First-principles data

| formula | symmetry | system | theory | remark | result |
|---|---|---|---|---|---|
| Bi1 Cd2 P1 Se6 | Cmc2$_{1}$ | - | DFT-LDA | doubtful | directionally averaged hole effective mass (harmonic mean) 0.533 m_0 |
| In2Al5P7 | R3m | - | r2SCAN meta-GGA | - | directionally averaged hole effective mass (harmonic mean) 0.389 m_0 |
| ordered Hg$_{0.2}$Zn$_{0.4}$Cd$_{0.4}$S$_{0.2}$Te$_{0.8}$ | P1 | P1 ordering, 56% unlike pairs | r2SCAN meta-GGA | - | directionally averaged hole effective mass (harmonic mean) 0.228 m_0; relative energy vs. C2 ordering 4.171 meV/atom |
| As2 Ca3 La3 P1 S3 | Cm | at the lattice parameters of Ca$_{3}$Y$_{3}$As$_{2}$PS$_{3}$ | r2SCAN+D3(BJ) | - | directionally averaged hole effective mass (harmonic mean) 0.567 m_0 |
| B1 N4 Sb1 Si1 | R3 | - | rVV10 | - | directionally averaged hole effective mass (harmonic mean) 1.546 m_0 |
| Ga2 S3 | Cm | +1.6% uniaxial deformation along [001] | DFT (PBEsol) | doubtful | directionally averaged hole effective mass (harmonic mean) 1.044 m_0 |
| Ba1 Cl6 Si1 | Fm-3m | - | r2SCAN meta-GGA | doubtful | directionally averaged hole effective mass (harmonic mean) 3.027 m_0 |
| Ba1 Ga2 Ge1 O6 | R-3 | - | DFT-LDA | doubtful | directionally averaged hole effective mass (harmonic mean) 2.509 m_0 |
| Se2 Sn1 Sr1 | P4/mmm | - | r2SCAN meta-GGA | doubtful: the gap is so narrow that the bands may be inverted | directionally averaged hole effective mass (harmonic mean) 0.050 m_0 |
| Al6 Mo1 O12 | R-3 | - | rMS-RPBEl | doubtful | directionally averaged hole effective mass (harmonic mean) 2.682 m_0 |
| O3 Sn1 Sr1 | Imma | +2.4% uniaxial deformation along [010] | HSE06 hybrid DFT | doubtful | directionally averaged hole effective mass (harmonic mean) 1.610 m_0 |
| Ba2UMgS6 | Fm-3m | - | r2SCAN meta-GGA | - | directionally averaged hole effective mass (harmonic mean) 0.671 m_0 |